PBE0-D3(BJ)//ωB97X-D3(BJ) run on gas-phase dissociative ionization e⁻ + TiPh(OMe)3 → TiPh(OMe)2⁺ (rearranged) + OCH3 + 2 e⁻ (remark: not checked against measurements) finished: 0 K thermochemical limit for the reaction = 10.42 eV
PBE0-D3(BJ)//ωB97X-D3(BJ) run on gas-phase dissociative electron attachment e⁻ + Pt(MeCp)HMe2 → Pt(MeCp)Me2 + H⁻ (remark: not checked against measurements) finished: 0 K thermochemical limit for the reaction = 2.18 eV
B2GP-PLYP-D3(BJ)//ωB97X-D3(BJ) run on gas-phase ion-pair formation e⁻ + Sn(hmds)(OH) → Sn(OH)⁺ + hmds⁻ + e⁻, hmds: bis(trimethylsilyl)amido (remark: not checked against measurements) finished: 0 K thermochemical limit for the reaction = 7.75 eV
CCSD(T)//ωB97X-D3(BJ) run on gas-phase DEA reaction TeCl(NiPr2) + e⁻ → Te(NiPr2)⁻ + Cl (remark: not checked against measurements) finished: 0 K thermochemical limit for the reaction = 1.17 eV
CCSD(T)//ωB97X-D3(BJ) run on gas-phase dissociative electron attachment e⁻ + SnMe2(NMe2) → SnMe(NMe2)⁻ + CH3 (remark: not checked against measurements) finished: 0 K thermochemical limit for the reaction = 0.72 eV
PBE0-D3(BJ)//ωB97X-D3(BJ) run on gas-phase DEA of PdF(hfac) releasing the hfac⁻ anion and neutral PdF, hfac: hexafluoroacetylacetonato (remark: not checked against measurements) finished: 0 K thermochemical limit for the reaction = -1.13 eV
B2GP-PLYP-D3(BJ)//ωB97X-D3(BJ) run on gas-phase ion-pair formation e⁻ + La(NH2)(NEtMe)2 → La(NH2)(NEtMe)⁺ + NEtMe⁻ + e⁻ (remark: not checked against measurements) finished: 0 K thermochemical limit for the reaction = 7.59 eV
CCSD(T)//ωB97X-D3(BJ) run on gas-phase dissociative ionization e⁻ + SnEtCl3 → SnCl3 + C2H5⁺ + 2 e⁻ (remark: not checked against measurements) finished: 0 K thermochemical limit for the reaction = 10.95 eV
r²SCAN-D4//ωB97X-D3(BJ) run on gas-phase dissociative electron attachment e⁻ + GaMe2(hmds) → GaMe2 + hmds⁻, hmds: bis(trimethylsilyl)amido (remark: not checked against measurements) finished: 0 K thermochemical limit for the reaction = 1.45 eV
PBE0-D3(BJ)//ωB97X-D3(BJ) run on dissociative ionization of isolated BCl2(hexamethyldisilazide) by electron impact, forming BCl2 plus a rearranged hexamethyldisilazide cation and 2 electrons, hmds: bis(trimethylsilyl)amido (remark: not checked against measurements) finished: 0 K thermochemical limit for the reaction = 11.08 eV
PBE0-D3(BJ)//ωB97X-D3(BJ) run on gas-phase ion-pair formation e⁻ + VH(NHMe)3 → V(NHMe)3⁺ + H⁻ + e⁻ (remark: not checked against measurements) finished: 0 K thermochemical limit for the reaction = 7.92 eV
CCSD(T)//ωB97X-D3(BJ) run on gas-phase dissociative ionization e⁻ + CoCl2(NCMe) → CoCl2⁺ + MeCN + 2 e⁻, NCMe: acetonitrile (remark: not checked against measurements) finished: 0 K thermochemical limit for the reaction = 11.54 eV
CCSD(T)//ωB97X-D3(BJ) run on gas-phase dissociative ionization e⁻ + TeH(NMe2) → TeH + NMe2⁺ (rearranged) + 2 e⁻ (remark: not checked against measurements) finished: 0 K thermochemical limit for the reaction = 7.44 eV
r²SCAN-D4//ωB97X-D3(BJ) run on the gas-phase dissociative electron attachment e⁻ + Ti(NMe2)3(OSiH3) → Ti(NMe2)3⁻ + SiH3O (remark: not checked against measurements; a ground state's spin is unsure) finished: 0 K thermochemical limit for the reaction = 5.37 eV
PBE0-D3(BJ)//ωB97X-D3(BJ) run on gas-phase dissociative ionization e⁻ + La(iPr-fmd)3 → La(iPr-fmd)2 + iPr-fmd⁺ (rearranged) + 2 e⁻, iPr-fmd: N,N'-diisopropylformamidinato (remark: not checked against measurements) finished: 0 K thermochemical limit for the reaction = 10.54 eV
CCSD(T)//ωB97X-D3(BJ) run on gas-phase dissociative ionization e⁻ + GaCl2(NEtMe) → GaCl2 + NEtMe⁺ (rearranged) + 2 e⁻ (remark: not checked against measurements) finished: 0 K thermochemical limit for the reaction = 8.54 eV
r²SCAN-D4//ωB97X-D3(BJ) run on electron-impact ion-pair formation from gas-phase Cr(CO)4(OH2) producing Cr(CO)3(OH2)⁻ and CO⁺ (remark: not checked against measurements; a ground state's spin is unsure) finished: 0 K thermochemical limit for the reaction = 14.57 eV
ωB97M-V//ωB97X-D3(BJ) run on the gas-phase dissociative ionization e⁻ + LaCl3(PMe3) → LaCl2(PMe3)⁺ + Cl + 2 e⁻ (remark: not checked against measurements) finished: 0 K thermochemical limit for the reaction = 10.56 eV
CCSD(T)//ωB97X-D3(BJ) run on the gas-phase dissociative ionization e⁻ + SnMe2(iPr) → SnMe2 + iPr⁺ + 2 e⁻ (remark: not checked against measurements) finished: 0 K thermochemical limit for the reaction = 8.80 eV
B2GP-PLYP-D3(BJ)//ωB97X-D3(BJ) run on gas-phase dissociative ionization e⁻ + SbH2(OtBu) → SbH(OtBu)⁺ + H + 2 e⁻ (remark: not checked against measurements) finished: 0 K thermochemical limit for the reaction = 9.94 eV
B2GP-PLYP-D3(BJ)//ωB97X-D3(BJ) run on gas-phase dissociative electron attachment e⁻ + Cu(thd)2 → Cu(thd)⁻ + thd, thd: 2,2,6,6-tetramethyl-3,5-heptanedionato (remark: not checked against measurements) finished: 0 K thermochemical limit for the reaction = 2.47 eV
ωB97M-V//ωB97X-D3(BJ) run on gas-phase dissociative ionization e⁻ + NbHEt4 → NbEt4 + H⁺ + 2 e⁻ (remark: not checked against measurements) finished: 0 K thermochemical limit for the reaction = 15.72 eV
ωB97M-V//ωB97X-D3(BJ) run on gas-phase dissociative electron attachment e⁻ + NbCl4(OSiMe3) → NbCl3(OSiMe3) + Cl⁻ (remark: not checked against measurements) finished: 0 K thermochemical limit for the reaction = -0.52 eV
B2GP-PLYP-D3(BJ)//ωB97X-D3(BJ) run on gas-phase dissociative ionization e⁻ + CoCp(chd) → CoCp⁺ + chd + 2 e⁻, chd: 1,3-cyclohexadiene (remark: not checked against measurements; the double hybrid and the other functionals disagree) finished: 0 K thermochemical limit for the reaction = 10.57 eV
B2GP-PLYP-D3(BJ)//ωB97X-D3(BJ) run on the gas-phase ion-pair formation e⁻ + Cr(CO)4(PF3) → Cr(CO)3(PF3)⁻ + CO⁺ + e⁻ (remark: not checked against measurements) finished: 0 K thermochemical limit for the reaction = 13.83 eV
r²SCAN-D4//ωB97X-D3(BJ) run on gas-phase dissociative electron attachment e⁻ + Y(iPr)Cl2 → Y(iPr)Cl⁻ (rearranged) + Cl (remark: not checked against measurements) finished: 0 K thermochemical limit for the reaction = 4.62 eV
PBE0-D3(BJ)//ωB97X-D3(BJ) run on the gas-phase ion-pair formation e⁻ + La(OH)(OiPr)2 → La(OH)(OiPr)⁺ + OiPr⁻ + e⁻ (remark: not checked against measurements) finished: 0 K thermochemical limit for the reaction = 7.69 eV
CCSD(T)//ωB97X-D3(BJ) run on gas-phase dissociative ionization e⁻ + SiH3(NsBu2) → SiH3⁺ + NsBu2 + 2 e⁻ (remark: not checked against measurements) finished: 0 K thermochemical limit for the reaction = 11.81 eV
B2GP-PLYP-D3(BJ)//ωB97X-D3(BJ) run on gas-phase ion-pair formation e⁻ + Co(NH2)(cod) → Co(NH2)⁻ + cod⁺ + e⁻, cod: 1,5-cyclooctadiene (remark: not checked against measurements; spin-contaminated) finished: 0 K thermochemical limit for the reaction = 9.41 eV
B2GP-PLYP-D3(BJ)//ωB97X-D3(BJ) run on gas-phase ion-pair formation e⁻ + BMe2(NC4H8) → BMe2⁻ + NC4H8⁺ (rearranged) + e⁻, ligand: pyrrolidino (remark: not checked against measurements) finished: 0 K thermochemical limit for the reaction = 10.51 eV
B2GP-PLYP-D3(BJ)//ωB97X-D3(BJ) run on gas-phase ion-pair formation e⁻ + MgCpCl → MgCl⁺ + Cp⁻ + e⁻ (remark: not checked against measurements) finished: 0 K thermochemical limit for the reaction = 9.51 eV
B2GP-PLYP-D3(BJ)//ωB97X-D3(BJ) run on the gas-phase dissociative ionization e⁻ + AsH(NEtMe)2 → As(NEtMe)2⁺ + H + 2 e⁻ (remark: not checked against measurements) finished: 0 K thermochemical limit for the reaction = 8.37 eV